Relaxed structures from a DFT study of interstitial Mn in B4C (Cm)

They can include metastable forms and reference structures, such as a clean host or a free molecule. Learned potentials proposed many of the starting structures, and made any amorphous part.

A periodic cell (B96C24Mn, charge +2, net moment 3 μB), relaxed in r2SCAN with forces of up to 0.17 eV/Å left:
121
Lattice="-4.8622 0 8.8409 -8.7521 -5.594 -0.0004 8.7521 -5.594 0.0004" pbc="T T T"
B -4.376 -2.797 -0.001
B 0.863 -9.733 0.515
B 0.866 -7.047 0.514
B 5.246 -6.954 0.527
B -3.47 -6.946 0.511
B -3.504 -4.232 0.527
B 0.827 -4.213 0.456
B 5.284 -4.241 0.511
B 0.829 -1.381 0.456
B -1.985 -9.285 1.345
B -1.984 -7.498 1.343
B -6.339 -6.381 1.333
B 2.408 -4.805 1.33
B -2 -3.698 1.345
B -1.999 -1.897 1.343
B -0.576 -10.256 1.432
B 3.813 -7.489 1.438
B -4.869 -7.421 1.436
B -0.575 -6.524 1.434
B 2.375 -6.536 1.36
B -6.378 -4.651 1.355
B -0.594 -4.705 1.427
B 3.884 -3.762 1.438
B -4.939 -3.696 1.439
Mn 2.055 -2.796 1.359
B -0.593 -0.887 1.431
B 0.93 -9.742 2.281
B -7.866 -6.954 2.328
B -3.403 -6.959 2.288
B 0.931 -7.037 2.28
B 5.323 -6.966 2.279
B -3.428 -4.22 2.278
B 0.884 -4.23 2.326
B 5.35 -4.228 2.287
B -2.534 -8.39 2.798
B 1.802 -5.634 2.815
B -6.949 -5.549 2.815
B -2.552 -2.795 2.794
B -4.317 -8.39 2.933
B -8.756 -5.554 2.916
B -0.005 -5.632 2.915
B -4.348 -2.796 2.912
C 1.068 -8.39 3.114
C -3.299 -5.592 3.105
C 5.453 -5.595 3.106
C 1.101 -2.793 3.117
B -0.272 -2.8 3.541
B -0.269 -8.39 3.604
B -4.642 -5.576 3.588
B 4.11 -5.611 3.588
C -1.611 -8.39 4.093
C -5.987 -5.586 4.082
C 2.764 -5.598 4.081
C -1.594 -2.796 4.085
B -6.79 -8.39 4.447
C -5.064 -8.389 4.401
C -9.461 -5.582 4.401
B -2.433 -5.595 4.425
C -0.709 -5.603 4.401
B -6.805 -2.797 4.424
C -5.077 -2.795 4.395
B -2.433 0 4.426
B 2.813 -6.955 4.948
B -5.933 -6.944 4.947
B -5.938 -4.23 4.947
B -1.555 -4.162 4.942
B 2.822 -4.241 4.946
B -1.552 -1.432 4.942
B -1.566 -9.748 4.953
B -1.563 -7.034 4.952
B -4.424 -9.295 5.765
B -4.424 -7.489 5.763
B -8.799 -6.487 5.762
B -0.053 -6.499 5.771
B -8.804 -4.69 5.769
B -0.048 -4.702 5.761
B -4.431 -3.7 5.757
B -4.431 -1.895 5.756
B -3.004 -10.278 5.854
B -7.381 -7.478 5.853
B 1.371 -7.481 5.855
B -3.005 -6.503 5.856
B -3.005 -4.68 5.852
B -7.381 -3.703 5.856
B 1.371 -3.708 5.854
B -3.004 -0.911 5.855
B -1.486 -9.76 6.696
B -5.863 -6.97 6.689
B -1.486 -7.021 6.695
B 2.885 -6.96 6.692
B -5.867 -4.225 6.691
B -1.484 -4.177 6.69
B 2.891 -4.218 6.688
B -1.483 -1.415 6.689
B -4.986 -8.391 7.204
B -9.367 -5.589 7.216
B -0.616 -5.597 7.216
B -5.006 -2.796 7.186
B -6.775 -8.39 7.319
B -11.164 -5.58 7.32
B -2.412 -5.608 7.319
B -6.79 -2.797 7.329
C -1.352 -8.39 7.522
C -5.74 -5.6 7.51
C 3.013 -5.587 7.511
C -1.308 -2.796 7.506
B -2.693 -2.799 7.816
B -2.7 -8.39 7.974
B -7.087 -5.58 7.974
B 1.666 -5.606 7.974
C -4.038 -8.39 8.491
C -8.415 -5.587 8.502
C 0.336 -5.598 8.502
C -4.01 -2.795 8.46
B -4.899 -11.147 8.837
B -9.199 -8.391 8.821
C -7.481 -8.389 8.814
C -11.901 -5.551 8.796
B -4.898 -5.635 8.834
C -3.152 -5.634 8.793
C -7.508 -2.796 8.818

A periodic cell (B96C24Mn, charge +2, net moment 5 μB), relaxed in r2SCAN with forces of up to 0.12 eV/Å left:
121
Lattice="-4.8622 0 8.8409 -8.7521 -5.594 -0.0004 8.7521 -5.594 0.0004" pbc="T T T"
B -4.374 -2.797 -0.001
B 0.864 -9.725 0.518
B 0.866 -7.056 0.517
B 5.247 -6.954 0.528
B -3.45 -6.941 0.507
B -3.503 -4.232 0.527
B 0.814 -4.231 0.483
B 5.305 -4.246 0.507
B 0.818 -1.362 0.484
B -1.973 -9.283 1.343
B -1.973 -7.5 1.341
B -6.343 -6.348 1.332
B 2.409 -4.841 1.329
B -2.002 -3.698 1.348
B -2.002 -1.897 1.346
B -0.573 -10.255 1.432
B 3.814 -7.493 1.436
B -4.833 -7.401 1.43
B 2.374 -6.561 1.358
B -0.573 -6.525 1.432
B -0.605 -4.716 1.427
B -6.378 -4.628 1.356
B 3.921 -3.784 1.432
B -4.938 -3.692 1.438
Mn 2.139 -2.797 1.356
B -0.604 -0.875 1.429
B 0.929 -9.737 2.279
B -3.386 -6.954 2.286
B 0.93 -7.042 2.278
B 5.32 -6.966 2.279
B -7.872 -6.94 2.301
B -3.431 -4.219 2.278
B 0.877 -4.245 2.301
B 5.368 -4.233 2.285
B -2.525 -8.39 2.797
B 1.807 -5.638 2.807
B -6.945 -5.546 2.809
B -2.56 -2.795 2.796
B -4.309 -8.391 2.921
B -8.754 -5.556 2.918
B -0.003 -5.63 2.917
B -4.352 -2.796 2.911
C 1.062 -8.39 3.113
C -3.296 -5.59 3.107
C 5.457 -5.596 3.108
C 1.053 -2.796 3.115
B -0.271 -8.39 3.613
B -4.639 -5.575 3.588
B 4.112 -5.611 3.587
B -0.301 -2.796 3.575
C -1.612 -8.39 4.099
C -5.987 -5.585 4.077
C 2.765 -5.599 4.077
C -1.625 -2.795 4.096
B -6.807 -8.391 4.434
C -5.07 -8.389 4.388
C -9.462 -5.582 4.404
B -2.433 -5.594 4.428
C -0.709 -5.602 4.404
B -6.809 -2.797 4.423
C -5.079 -2.795 4.395
B -2.434 -0.001 4.429
B 2.812 -6.956 4.946
B -5.938 -6.948 4.937
B -5.938 -4.23 4.946
B -1.562 -4.161 4.95
B 2.816 -4.238 4.936
B -1.561 -1.432 4.949
B -1.568 -9.749 4.957
B -1.566 -7.032 4.956
B -4.427 -9.293 5.757
B -7.384 -7.479 5.85
B -4.427 -7.49 5.755
B -8.803 -6.491 5.764
B -0.055 -6.498 5.772
B -8.807 -4.692 5.77
B -0.05 -4.699 5.763
B -4.433 -3.698 5.762
B -4.434 -1.897 5.76
B -3.008 -10.277 5.857
B 1.368 -7.481 5.855
B -3.007 -6.503 5.858
B -3.009 -4.682 5.858
B -7.384 -3.704 5.856
B 1.369 -3.706 5.852
B -3.009 -0.909 5.861
B -1.488 -9.76 6.7
B -5.865 -6.97 6.68
B -1.487 -7.021 6.699
B 2.883 -6.962 6.692
B -5.869 -4.224 6.691
B -1.488 -4.176 6.696
B 2.889 -4.217 6.679
B -1.487 -1.416 6.696
B -4.987 -8.39 7.196
B -9.367 -5.589 7.218
B -0.615 -5.596 7.218
B -5.013 -2.796 7.198
B -6.771 -8.391 7.313
B -11.163 -5.58 7.325
B -2.411 -5.608 7.324
B -6.795 -2.797 7.328
C -1.354 -8.39 7.524
C -5.735 -5.603 7.504
C 3.018 -5.584 7.505
C -1.316 -2.796 7.518
B -2.705 -2.797 7.821
B -2.703 -8.391 7.975
B -7.081 -5.577 7.966
B 1.671 -5.609 7.966
C -4.043 -8.39 8.486
C -8.408 -5.583 8.498
C 0.344 -5.602 8.498
C -4.026 -2.795 8.467
B -4.893 -11.146 8.827
B -9.187 -8.391 8.822
C -7.472 -8.389 8.808
B -4.893 -5.637 8.825
C -3.145 -5.638 8.804
C -11.897 -5.546 8.804
C -7.509 -2.796 8.819

A periodic cell (B96C24Mn, charge +4, net moment 3 μB), relaxed in r2SCAN with forces of up to 0.29 eV/Å left:
121
Lattice="-4.8622 0 8.8409 -8.7521 -5.594 -0.0004 8.7521 -5.594 0.0004" pbc="T T T"
B 0.864 -9.747 0.509
B -3.514 -6.96 0.51
B 0.87 -7.038 0.506
B 5.197 -6.919 0.514
B -3.552 -4.266 0.512
B 0.9 -4.165 0.49
B 5.241 -4.227 0.509
B 0.9 -1.433 0.493
B -2.007 -9.29 1.328
B -2.005 -7.497 1.324
B -6.351 -6.487 1.322
B 2.364 -6.494 1.325
B -6.388 -4.699 1.323
B 2.402 -4.705 1.319
B -2.095 -3.709 1.316
B -2.097 -1.885 1.316
B -0.581 -10.265 1.425
B -4.947 -7.486 1.422
B 3.782 -7.485 1.442
B -0.581 -6.519 1.421
B -0.545 -4.744 1.414
B -4.971 -3.699 1.443
B 3.805 -3.701 1.425
B -0.545 -0.851 1.425
B 0.939 -9.747 2.267
B -7.743 -6.993 2.288
B -3.435 -6.971 2.256
B 0.937 -7.036 2.263
B 5.274 -6.949 2.29
B -3.477 -4.237 2.287
B 1.001 -4.2 2.284
B 5.318 -4.218 2.256
Mn -0.565 -2.797 2.321
B -2.552 -8.391 2.777
B -6.922 -5.569 2.801
B 1.827 -5.62 2.798
B -4.34 -8.391 2.89
B -8.726 -5.559 2.92
B 0.024 -5.633 2.913
B -4.406 -2.797 2.925
B -2.626 -2.796 2.865
C 1.066 -8.391 3.087
C -3.311 -5.605 3.084
C 5.441 -5.584 3.089
C 1.119 -2.802 3.159
B -0.276 -8.391 3.578
B -4.65 -5.604 3.571
B 4.1 -5.58 3.572
C -1.617 -8.39 4.071
C -5.988 -5.586 4.083
C 2.76 -5.598 4.08
C -1.535 -2.797 4.11
B -6.711 -8.39 4.408
C -5.028 -8.387 4.392
B 1.927 -8.391 4.414
C -9.469 -5.565 4.38
B -2.453 -5.612 4.401
C -0.718 -5.621 4.375
B 6.299 -5.579 4.405
C -5.099 -2.795 4.404
B 0.094 -2.819 4.528
B -1.576 -9.741 4.935
B -1.571 -7.04 4.932
B 2.803 -6.957 4.944
B -5.921 -6.929 4.936
B 2.831 -4.257 4.935
B -5.947 -4.228 4.945
B -1.585 -4.188 4.927
B -1.576 -1.406 4.929
B -8.846 -6.488 5.715
B -0.051 -6.504 5.747
B -8.806 -4.683 5.749
B -0.099 -4.698 5.704
B -3.015 -10.283 5.846
B -4.434 -9.3 5.756
B -7.393 -7.492 5.811
B -4.432 -7.485 5.758
B 1.361 -7.481 5.842
B -3.012 -6.5 5.846
B -3.028 -4.683 5.84
B -7.391 -3.702 5.845
B -4.444 -3.697 5.766
B 1.361 -3.686 5.811
B -4.444 -1.897 5.763
B -3.024 -0.912 5.843
B -1.491 -9.765 6.684
B -5.872 -6.956 6.694
B -1.483 -7.014 6.68
B 2.872 -6.969 6.69
B -5.879 -4.215 6.69
B -1.51 -4.17 6.685
B 2.88 -4.232 6.692
B -1.508 -1.421 6.686
B -5.023 -8.391 7.208
B -9.37 -5.601 7.202
B -0.614 -5.582 7.197
B -5.003 -2.795 7.211
B -6.815 -8.39 7.319
B -11.164 -5.597 7.31
B -2.412 -5.59 7.306
B -6.803 -2.795 7.313
C -1.376 -8.386 7.507
C -5.75 -5.59 7.509
C 3.004 -5.595 7.511
C -1.356 -2.797 7.492
B -2.728 -8.392 7.97
B -7.095 -5.589 7.98
B 1.66 -5.598 7.984
B -2.703 -2.796 7.959
C -4.068 -8.393 8.485
C -8.433 -5.603 8.49
C 0.32 -5.582 8.49
C -4.038 -2.797 8.494
C -7.525 -8.39 8.797
B -0.516 -8.39 8.822
C -11.881 -5.587 8.798
B -4.858 -5.604 8.81
C -3.126 -5.601 8.795
B 3.893 -5.587 8.812
C -7.561 -2.797 8.786
B -0.502 -2.797 8.825

A periodic cell (B96C24Mn, charge +3, net moment 4 μB), relaxed in r2SCAN with forces of up to 0.27 eV/Å left:
121
Lattice="-4.8622 0 8.8409 -8.7521 -5.594 -0.0004 8.7521 -5.594 0.0004" pbc="T T T"
B 4.369 -2.808 0
B 2.544 -8.363 0.086
B 0.844 -9.791 0.527
B -3.51 -6.969 0.53
B 0.844 -7.016 0.527
B 5.268 -6.941 0.519
B -3.487 -4.269 0.52
B 0.861 -4.158 0.518
B 5.246 -4.239 0.532
B 0.865 -1.454 0.518
B -6.37 -6.517 1.337
B 2.336 -6.5 1.293
B -6.414 -4.718 1.299
B 2.385 -4.695 1.33
B -2 -3.716 1.343
B -1.998 -1.901 1.343
B -0.593 -10.293 1.434
B -2.005 -9.301 1.356
B -4.953 -7.493 1.427
B -2.006 -7.502 1.352
B 3.797 -7.507 1.389
B -0.592 -6.509 1.437
B -0.578 -4.696 1.432
B -4.96 -3.704 1.392
B 3.801 -3.714 1.431
B -0.577 -0.918 1.436
B 0.927 -9.78 2.277
B -3.443 -6.979 2.277
B 0.925 -7.023 2.277
B 5.316 -6.964 2.277
B -3.438 -4.241 2.276
B 0.948 -4.181 2.268
B 5.311 -4.226 2.279
B 0.948 -1.433 2.268
B -2.565 -8.399 2.801
B -6.93 -5.598 2.785
B 1.823 -5.611 2.786
B -2.587 -2.805 2.793
B -4.367 -8.4 2.901
B -8.73 -5.605 2.901
B 0.025 -5.602 2.901
B -4.381 -2.807 2.9
C 1.078 -8.401 3.081
C -3.312 -5.603 3.096
C 5.441 -5.604 3.098
C 1.059 -2.806 3.092
B -0.267 -8.402 3.556
B -4.653 -5.611 3.582
B 4.1 -5.593 3.583
B -0.291 -2.806 3.561
C -1.602 -8.401 4.085
C -5.996 -5.597 4.077
C 2.756 -5.608 4.075
C -1.631 -2.806 4.072
C -5.12 -8.4 4.376
C -9.441 -5.611 4.391
B -2.42 -5.598 4.401
C -0.691 -5.594 4.389
B -6.816 -2.808 4.412
C -5.087 -2.805 4.384
B 1.916 -2.807 4.415
B -2.418 -0.017 4.403
B -1.532 -9.767 4.934
B -1.528 -7.033 4.93
B 2.814 -6.968 4.936
B -5.988 -6.946 4.937
B 2.766 -4.26 4.937
B -5.935 -4.239 4.937
B -1.561 -4.162 4.938
B -1.557 -1.452 4.94
B -4.503 -9.346 5.717
B -4.502 -7.454 5.716
B -3.002 -10.336 5.83
B 1.378 -7.492 5.847
B -8.81 -6.516 5.764
B -2.999 -6.467 5.834
B -0.025 -6.491 5.753
B -8.781 -4.716 5.755
B -0.057 -4.694 5.76
B -7.374 -3.715 5.849
B -4.428 -3.706 5.755
B -4.428 -1.909 5.751
B -7.399 -7.493 5.859
B -3.003 -4.679 5.851
B 1.353 -3.712 5.861
B -3.003 -0.932 5.853
B -5.9 -6.963 6.705
B -1.404 -6.998 6.716
B 2.892 -6.98 6.682
B -10.163 -4.202 6.723
B -5.859 -4.226 6.682
B -1.487 -4.165 6.691
B 2.854 -4.243 6.705
B -1.488 -1.446 6.693
Mn -3.019 -8.402 6.792
B -9.356 -5.631 7.221
B -0.599 -5.573 7.219
B -4.979 -2.805 7.201
B -6.819 -8.401 7.345
B -5.05 -8.398 7.286
B -11.156 -5.627 7.335
B -2.402 -5.577 7.332
B -6.766 -2.806 7.314
C -5.739 -5.595 7.513
C 3.015 -5.613 7.512
C -1.358 -2.807 7.519
C -1.295 -8.391 7.571
B -7.081 -5.601 7.988
B 1.674 -5.606 7.99
B -2.701 -2.805 7.999
C -8.416 -5.612 8.506
C 0.339 -5.593 8.507
C -4.043 -2.806 8.496
C -3.968 -8.403 8.565
C -7.519 -8.4 8.829
C -11.898 -5.625 8.805
B -4.882 -5.591 8.832
C -3.147 -5.577 8.801
B -9.137 -2.81 8.829
C -7.454 -2.803 8.818
B -4.882 -0.025 8.833

A periodic cell (B96C24Mn, charge +3, net moment 2 μB), relaxed in r2SCAN with forces of up to 0.32 eV/Å left:
121
Lattice="-4.8622 0 8.8409 -8.7521 -5.594 -0.0004 8.7521 -5.594 0.0004" pbc="T T T"
B 2.517 -8.383 0.031
B 4.366 -2.807 0.001
B 0.847 -9.786 0.523
B -3.511 -6.968 0.53
B 0.845 -7.017 0.527
B 5.264 -6.94 0.521
B -3.49 -4.266 0.519
B 0.863 -4.158 0.519
B 5.244 -4.237 0.531
B 0.864 -1.454 0.518
B -2.005 -7.501 1.349
B -6.371 -6.516 1.335
B 2.339 -6.497 1.302
B -6.412 -4.716 1.3
B 2.382 -4.694 1.334
B -2 -3.714 1.343
B -1.999 -1.901 1.344
B -0.59 -10.291 1.434
B -2.005 -9.301 1.352
B -4.954 -7.492 1.429
B 3.792 -7.502 1.393
B -0.591 -6.508 1.437
B -0.577 -4.694 1.431
B -4.961 -3.703 1.395
B 3.799 -3.712 1.432
B -0.577 -0.917 1.435
B 0.929 -9.779 2.275
B -3.442 -6.979 2.276
B 0.925 -7.02 2.276
B 5.315 -6.965 2.278
B -3.438 -4.24 2.276
B 0.946 -4.177 2.269
B 5.311 -4.225 2.277
B 0.949 -1.434 2.268
B -2.563 -8.398 2.797
B -6.93 -5.598 2.784
B 1.819 -5.607 2.788
B -2.587 -2.806 2.794
B -4.364 -8.399 2.902
B -8.727 -5.606 2.899
B 0.024 -5.598 2.9
B -4.381 -2.806 2.9
C 1.081 -8.4 3.08
C -3.311 -5.604 3.097
C 5.441 -5.601 3.098
C 1.059 -2.804 3.098
B -0.265 -8.401 3.551
B -4.654 -5.609 3.578
B 4.099 -5.596 3.578
B -0.291 -2.807 3.566
C -1.6 -8.401 4.081
C -5.996 -5.596 4.078
C 2.757 -5.609 4.076
C -1.633 -2.808 4.074
C -5.122 -8.399 4.377
C -9.442 -5.612 4.385
B -2.425 -5.603 4.405
C -0.691 -5.596 4.386
B -6.817 -2.807 4.413
C -5.089 -2.807 4.385
B 1.921 -2.805 4.416
B -2.421 -0.016 4.405
B -1.528 -9.77 4.925
B -1.523 -7.033 4.925
B 2.815 -6.969 4.938
B -5.984 -6.939 4.944
B 2.771 -4.264 4.941
B -5.938 -4.238 4.938
B -1.562 -4.165 4.939
B -1.558 -1.452 4.938
B -4.506 -9.337 5.733
B -4.511 -7.476 5.729
B -2.987 -10.331 5.838
B 1.379 -7.49 5.848
B -8.81 -6.512 5.759
B -2.98 -6.475 5.85
B -0.026 -6.495 5.754
B -8.781 -4.714 5.753
B -0.056 -4.699 5.756
B -4.429 -3.709 5.756
B -4.427 -1.911 5.752
B -7.397 -7.491 5.867
B -3.006 -4.685 5.854
B -7.376 -3.712 5.851
B 1.354 -3.71 5.866
B -3.005 -0.93 5.852
B -5.898 -6.963 6.712
B -1.409 -6.997 6.709
B 2.893 -6.98 6.683
B -10.174 -4.211 6.713
B -5.861 -4.226 6.683
B -1.486 -4.168 6.694
B 2.854 -4.243 6.712
B -1.487 -1.447 6.691
Mn -3.002 -8.402 6.758
B -9.355 -5.628 7.22
B -0.598 -5.579 7.221
B -4.98 -2.806 7.202
B -6.814 -8.401 7.349
B -5.034 -8.402 7.285
B -11.157 -5.627 7.338
B -2.401 -5.581 7.34
B -6.768 -2.805 7.316
C -5.738 -5.594 7.515
C 3.015 -5.614 7.513
C -1.359 -2.807 7.516
C -1.312 -8.4 7.574
B -7.08 -5.598 7.993
B 1.675 -5.607 7.995
B -2.702 -2.806 8
C -3.956 -8.398 8.545
C -8.417 -5.611 8.506
C 0.339 -5.592 8.508
C -4.043 -2.805 8.497
C -7.521 -8.399 8.828
C -11.899 -5.623 8.806
B -4.879 -5.591 8.833
C -3.145 -5.579 8.807
B -9.145 -2.806 8.832
C -7.458 -2.803 8.82
B -4.881 -0.022 8.833

A periodic cell (B96C24Mn, charge -1, net moment 2 μB), relaxed in r2SCAN with forces of up to 0.13 eV/Å left:
121
Lattice="-4.8622 0 8.8409 -8.7521 -5.594 -0.0004 8.7521 -5.594 0.0004" pbc="T T T"
B 0.013 -5.572 0.001
B 0.872 -9.717 0.504
B 0.888 -6.998 0.518
B 5.251 -6.96 0.512
B -3.478 -4.21 0.516
B 5.275 -4.241 0.524
B 0.888 -4.127 0.514
B 0.951 -1.432 0.53
B -3.477 -6.962 0.559
B -1.96 -9.296 1.342
B -1.958 -7.493 1.347
B 2.394 -6.483 1.337
B -6.34 -4.778 1.31
B 2.399 -4.688 1.341
B -1.976 -3.692 1.34
B -1.977 -1.891 1.328
B -0.547 -10.271 1.424
B 3.808 -7.487 1.42
B -0.547 -6.49 1.433
B -0.55 -4.677 1.433
B -4.942 -3.716 1.422
B -0.547 -0.896 1.419
B 3.857 -3.751 1.456
B -4.9 -7.57 1.602
B -6.31 -6.633 1.669
B 0.991 -9.761 2.245
B -3.361 -6.995 2.302
B 0.969 -7.007 2.266
B 5.33 -6.977 2.252
B -3.42 -4.223 2.262
B 0.959 -4.167 2.271
B 5.368 -4.241 2.266
B 0.921 -1.43 2.313
B -2.496 -8.403 2.787
B -6.94 -5.584 2.844
B 1.837 -5.585 2.786
B -2.551 -2.797 2.778
B -4.287 -8.428 2.945
B -8.717 -5.58 2.896
B 0.04 -5.591 2.902
B -4.347 -2.798 2.894
C 1.124 -8.386 3.075
C -3.3 -5.601 3.096
C 5.478 -5.61 3.067
C 1.065 -2.821 3.13
B -0.221 -8.401 3.528
B -4.652 -5.595 3.563
B 4.136 -5.59 3.555
B -0.274 -2.799 3.588
C -1.549 -8.368 4.06
C -5.974 -5.56 4.119
C 2.797 -5.58 4.072
C -1.617 -2.79 4.072
B -2.404 -11.18 4.369
B -6.792 -8.383 4.421
C -5.055 -8.381 4.402
B 1.965 -8.379 4.41
C -9.437 -5.57 4.362
B -2.428 -5.584 4.42
C -0.689 -5.586 4.388
C -5.06 -2.787 4.393
B -1.522 -9.732 4.89
B -1.538 -7.019 4.934
B -5.923 -6.939 4.948
B 2.832 -6.943 4.937
B 2.834 -4.223 4.943
B -1.551 -4.149 4.944
B -1.552 -1.426 4.921
B -5.911 -4.208 4.961
B -8.793 -6.478 5.733
B -8.781 -4.673 5.733
B -2.989 -10.232 5.751
B -4.416 -9.271 5.753
B -7.367 -7.471 5.844
B -4.413 -7.477 5.763
B 1.385 -7.468 5.837
B -2.988 -6.492 5.847
B -0.039 -6.484 5.759
B -0.042 -4.684 5.76
B -7.362 -3.683 5.843
B -4.404 -3.679 5.778
B -4.412 -1.882 5.751
B -3.001 -0.88 5.781
B -2.99 -4.674 5.853
B 1.389 -3.693 5.852
B -1.472 -9.724 6.617
B -5.854 -6.955 6.693
B -1.478 -7.001 6.686
B 2.899 -6.954 6.685
B -5.85 -4.196 6.699
B -1.479 -4.159 6.692
B 2.905 -4.208 6.692
B -1.484 -1.429 6.65
B -4.973 -8.376 7.209
B -9.36 -5.55 7.153
B -0.604 -5.582 7.201
B -11.275 -5.464 7.178
B -4.963 -2.776 7.223
B -6.771 -8.382 7.32
B -2.398 -5.574 7.316
B -6.769 -2.78 7.31
C -1.361 -8.383 7.497
C -5.737 -5.578 7.524
C 2.999 -5.58 7.51
C -1.366 -2.814 7.5
B -2.703 -8.386 7.99
B -7.084 -5.595 8.005
B 1.665 -5.596 7.989
B -2.652 -2.482 8.183
C -4.037 -8.343 8.505
C -8.421 -5.572 8.503
C 0.334 -5.596 8.501
C -4.055 -2.789 8.514
C -11.994 -5.389 8.593
C -7.49 -8.387 8.815
B -0.488 -8.394 8.825
Mn -10.41 -6.502 8.772
C -3.115 -5.57 8.809
B 3.89 -5.587 8.824
C -7.493 -2.788 8.802
B -0.481 -2.82 8.836

A periodic cell (B96C24Mn, charge -1, net moment 2 μB), relaxed in r2SCAN with forces of up to 0.20 eV/Å left:
121
Lattice="-4.8622 0 8.8409 -8.7521 -5.594 -0.0004 8.7521 -5.594 0.0004" pbc="T T T"
B -0.013 -11.169 0.005
B -0.009 -5.61 0.005
B -4.371 -2.798 0.009
B 4.306 -2.799 0.034
B 0.851 -9.729 0.521
B 0.852 -7.051 0.523
B -3.477 -6.954 0.506
B 5.253 -6.954 0.531
B -3.497 -4.234 0.53
B 0.85 -4.162 0.515
B 5.278 -4.234 0.509
B 0.851 -1.426 0.513
B -1.989 -9.283 1.348
B -1.994 -7.495 1.347
B -6.336 -6.323 1.335
B 2.42 -4.869 1.341
B -1.99 -3.699 1.348
B -1.99 -1.896 1.344
B -0.584 -10.256 1.436
B 3.813 -7.495 1.449
B -4.885 -7.209 1.448
B 2.354 -6.574 1.368
B -0.587 -6.52 1.437
B -0.58 -4.703 1.438
B -6.394 -4.618 1.363
Mn 2.317 -2.8 1.443
B -0.579 -0.887 1.441
B 3.869 -3.991 1.469
B -4.938 -3.69 1.45
B 0.908 -9.733 2.282
B -7.825 -6.966 2.294
B 0.905 -7.048 2.282
B 5.333 -6.965 2.281
B -3.398 -6.943 2.284
B -3.419 -4.22 2.281
B 0.924 -4.217 2.296
B 5.364 -4.248 2.287
B -2.568 -8.39 2.795
B 1.773 -5.651 2.817
B -6.972 -5.535 2.812
B -2.548 -2.795 2.799
B -4.389 -8.389 2.867
B -8.748 -5.566 2.919
B 0.001 -5.622 2.92
B -4.336 -2.796 2.917
C 1.058 -8.391 3.13
C -3.266 -5.581 3.119
C 5.499 -5.607 3.12
C 1.084 -2.794 3.129
B 4.106 -5.531 3.437
B -4.643 -5.627 3.492
B -0.29 -8.392 3.582
B -0.266 -2.799 3.566
C -1.625 -8.391 4.092
C -5.972 -5.584 4.062
C 2.786 -5.597 4.052
C -1.598 -2.796 4.093
C -5.075 -8.386 4.391
C -9.456 -5.581 4.408
B -2.427 -5.586 4.444
C -0.706 -5.604 4.407
B -6.798 -2.795 4.426
C -5.065 -2.794 4.398
B -2.427 -0.011 4.445
B -6.804 -8.39 4.45
B -5.933 -6.944 4.939
B 2.841 -6.948 4.935
B -5.915 -4.231 4.942
B 2.824 -4.241 4.933
B -1.563 -9.747 4.955
B -1.559 -7.033 4.954
B -1.554 -4.155 4.966
B -1.55 -1.438 4.966
B -4.423 -9.294 5.759
B -4.423 -7.491 5.757
B 1.385 -7.477 5.848
B -8.803 -6.489 5.775
B -0.047 -6.501 5.767
B -8.8 -4.687 5.765
B -0.051 -4.701 5.773
B -4.413 -3.696 5.775
B -4.412 -1.899 5.769
B -3 -10.281 5.858
B -7.379 -7.476 5.86
B -2.999 -6.501 5.859
B -2.996 -4.681 5.87
B -7.369 -3.703 5.852
B 1.374 -3.71 5.86
B -2.995 -0.91 5.872
B -1.485 -9.763 6.7
B -5.86 -6.967 6.688
B -1.484 -7.019 6.699
B 2.9 -6.966 6.687
B -5.854 -4.216 6.692
B -1.483 -4.158 6.715
B 2.894 -4.221 6.685
B -1.48 -1.436 6.715
B -4.992 -8.391 7.198
B -9.361 -5.589 7.213
B -0.609 -5.597 7.214
B -4.978 -2.793 7.21
B -6.784 -8.393 7.328
B -11.16 -5.585 7.327
B -2.408 -5.603 7.33
B -6.775 -2.794 7.319
C -1.359 -8.391 7.534
C -5.724 -5.598 7.516
C 3.028 -5.588 7.514
C -1.35 -2.797 7.509
B -2.709 -8.388 7.99
B -7.067 -5.578 7.984
B 1.685 -5.61 7.983
B -2.574 -2.793 8.341
C -4.053 -8.389 8.487
C -8.399 -5.577 8.493
C 0.355 -5.609 8.494
C -4.061 -2.794 8.488
C -7.495 -8.393 8.826
C -3.155 -5.646 8.806
C -11.911 -5.539 8.804
C -7.504 -2.795 8.817
